First-principles data

Formula	Symmetry	Theory	Remark	Highest-frequency Γ mode without LO–TO splitting [cm⁻¹]
NiRhAl	P3m1	PBEsol	without LO-TO splitting	389
IrCu	P-6m2	PBEsol	without LO-TO splitting	249